Simulation summary

| compound | case | functional | remark | b(⁶¹Ni) (A∥ = a$_{iso}$ + 2b) [MHz] |
|---|---|---|---|---|
| antiferrodistortive strontium titanate | Ni$_{\mathrm{Ti}}$ center, charge -2, spin 1, about C4h symmetry, nucleus: Ni with 6 O at 2.04 Å, part of the defect and with the most spin | DFT-HSE06 | transition-metal guests' couplings missed their lab check; some of the distortion may be the host's own; the orbital term is left out, and may be large | -0.02 |